Computed values

Task: estimate the PBEsol result for trigonal Mn₆O (P3̄1m, trigonal) (-0.75% uniaxial strain along [11-20]).
Answer: calculated band gap 0.00 eV

Q: What does HSE06 give for tetragonal Co₉Cr₂Ti (P4/mmm, tetragonal)?
A: The calculated band gap is 0.00 eV.

Q: What does rev-vdW-DF2 give for tetragonal AlRh₂Ta (P4/mmm, tetragonal) (-3% uniaxial strain along [110])?
A: The calculated band gap is 0.00 eV.

Q: What does PBEsol give for Pb3SnS4 (Cmmm)?
A: The calculated band gap is 0.00 eV.

Task: estimate the HSE12s result for LiAgAl2Sn2Se8 (Imm2).
Answer: calculated band gap 0.81 eV

Task: estimate the TASK result for monoclinic HfH₂S₂ (C2/m, monoclinic).
Answer: calculated band gap 2.16 eV

Task: estimate the HSE06 result for LaCuO3 (Pm-3m) (at 16 GPa).
Answer: calculated band gap 0.00 eV

Task: estimate the HSE06 result for monoclinic Co₅MoTaW (Cm, monoclinic) (on the lattice of WTaMoRu5) (remark: doubtful).
Answer: calculated band gap 0.00 eV

Q: What does HISS give for orthorhombic PbPt₁₀Ge (Pmmm, orthorhombic) (on the lattice of Pt10SnPb)?
A: The calculated band gap is 0.00 eV.

Task: estimate the PBE0@PBE result for orthorhombic Al₂InSb₃ (Imm2, orthorhombic).
Answer: calculated band gap 2.01 eV

Task: estimate the PBE0 result for Mg6Cd2Zn4Te3Se9 (Pm).
Answer: calculated band gap 2.20 eV

Task: estimate the HSE06 result for rhombohedral SnZrNi₂O₆ (R3, rhombohedral) (spins alternating (0001) planes).
Answer: calculated band gap 4.67 eV